Task: estimate the transition-state theory on r2SCAN+rVV10 result for the reaction N-H* + Hf(NEtMe)4 → N-Hf(NEtMe)3* + HNEtMe (Hf(NEtMe)4 = tetrakis(ethylmethylamido)hafnium) at a full inhibitor layer of butanal (bound by butanal → C4H8O*; 0.9 per nm²) on amorphous Si3N4 with 4.3 NH2 and 4.3 NH per nm² (1.16 nm² cell, gas at 10 Pa) (remark: not checked against measurements; its edge-sharing tetrahedra may be unusually reactive; one patch of a glass that a learned potential made; the slab has a lower form; with estimated vibrations).
Answer: log10 of the reverse rate constant in s⁻¹ (250 °C) 7.7 and log10 of the reaction probability per collision (250 °C) -3.0

Task: estimate the transition-state theory on r2SCAN+rVV10 result for the reaction C3H7Cl2Si* + H2 → C3H8Cl2Si + H* at a full inhibitor layer of trichloro(propyl)silane (bound by Si(nPr)Cl3 → SiC3H7Cl2* + Cl*; 2.0 per nm²) on Cu(111) (clean surface) (10 Pa gas pressure, 1.48 nm² cell) (remark: this method missed its lab check on layers' densities and losses).
Answer: log10 of the reverse rate constant in s⁻¹ (250 °C) 9.3, Arrhenius activation energy of desorption of the gaseous product (250 °C) 0.83 eV, log10 of the prefactor of desorption of the gaseous product in s⁻¹ (250 °C) 17.0, log10 of the rate constant of desorption of the gaseous product in s⁻¹ (250 °C) 9.0 and log10 of the reaction probability per collision (250 °C) -7.5

Task: estimate the transition-state theory on rev-vdW-DF2//r2SCAN+rVV10 result for the reaction [C2H5O]* + Mo(NtBu)2(NMe2)2 → NMe2* + [C2H5O]Mo(NtBu)2(NMe2) (Mo(NtBu)2(NMe2)2 = bis(tert-butylimido)bis(dimethylamido)molybdenum) at a full inhibitor layer of ethanol (bound by EtOH + OH* → C2H5O* + H2O; 5.4 per nm²), less one molecule per cell, on amorphous Al2O3 with 7.2 OH per nm² (1.11 nm² cell, gas at 10 Pa) (remark: not checked against measurements; from a constrained structure, not a true saddle; in the adsorbed product the ligand only bridges to the surface; one patch of a glass that a learned potential made; the constraint may raise the top; the slab has a lower form; with estimated vibrations).
Answer: log10 of the reverse rate constant in s⁻¹ (250 °C) 8.0

Q: What does transition-state theory on r2SCAN+rVV10 give for the reaction [C6H5N]H* + MoCl5 → [C6H5N]MoCl4* + HCl at a full inhibitor layer of aniline (bound by aniline → C6H6N* + ½ H2; 2.6 per nm²) on bare Mo(110) (1.54 nm² cell, gas at 10 Pa) (remark: not checked against measurements; each molecule is taken to wait as the bound ion; with estimated vibrations)?
A: The log10 of the reverse rate constant in s⁻¹ (400 °C) is 7.1, the Arrhenius activation energy of desorption of the gaseous product (400 °C) is 0.45 eV, the log10 of the prefactor of desorption of the gaseous product in s⁻¹ (400 °C) is 15.5, the log10 of the rate constant of desorption of the gaseous product in s⁻¹ (400 °C) is 12.1 and the log10 of the reaction probability per collision (400 °C) is -1.8.